- Ta(CH3O)4(OH) + H2O → Ta(CH3O)3(OH)2 + CH3OH TS (protolysis, gas phase), singlet path: ωB97X-D3(BJ) incipient H–O bond distance 1.22 Å, Mayer bond order of the developing hydrogen–oxygen bond 0.45
- the transition state of the gas-phase protolysis Hf(CH3O)2(NH2)2 + NH3 → Hf(CH3O)(NH2)3 + CH3OH, singlet path: ωB97X-D3(BJ) incipient H–O bond distance 1.15 Å, Mayer bond order of the developing hydrogen–oxygen bond 0.54
- Si(OCH3)4 + HBr → SiBr(OCH3)3 + CH3OH TS (protolysis, gas phase), singlet path: ωB97X-D3(BJ) incipient H–O bond distance 0.98 Å, Mayer bond order of the developing hydrogen–oxygen bond 0.86
- gas-phase conversion of Ti(OH)I3 to Ti(OH)2I2 via protonolysis by H2O with release of HI: ωB97X-D3(BJ) d(H–O) of the reacting bond in the second reactant 0.96 Å, Mayer bond order of the reacting H-O bond in the second reactant 1.00
- the transition state of the gas-phase reaction Ru(acac)2(CO) + SiH3OH → RuH(OSiH3)(acac)2(CO), singlet path; second reactant: a molecular model of a lone silanol, in its smallest model; surface modeled: silica; acac: acetylacetonate: ωB97X-D3(BJ) r(H–O) for the bond being broken 2.67 Å, MBO(H–O) for the breaking bond 0.00, incipient Ru–H bond distance 1.62 Å, Mayer bond order of the developing ruthenium–hydrogen bond 0.57, incipient Ru–O bond distance 2.00 Å, Mayer bond order of the developing ruthenium–oxygen bond 0.74
- transition state for the gas-phase addition reaction MoO2Br2 + HCOOH → MoO(HCOO)(OH)Br2, singlet path: ωB97X-D3(BJ) r(H–O) for the bond being broken 1.82 Å, MBO(H–O) for the breaking bond 0.07, incipient Mo–O bond distance 2.01 Å, Mayer bond order of the developing molybdenum–oxygen bond 0.73, incipient H–O bond distance 0.99 Å, Mayer bond order of the developing hydrogen–oxygen bond 0.86
- reactant complex (RC) of the protolysis Hf(CH3O)2(OH)2(g) + H2O(g) → Hf(CH3O)(OH)3(g) + CH3OH(g), singlet: ωB97X-D3(BJ) distance between the H and O atoms that become bonded in the reaction 2.18 Å, H-O MBO (bond formed on reaction) 0.03
- gas-phase conversion of Rh(OH)Cl2 to Rh(OH)2Cl via protonolysis by H2O with release of HCl: ωB97X-D3(BJ) d(H–O) of the reacting bond in the second reactant 0.96 Å, Mayer bond order of the reacting H-O bond in the second reactant 1.00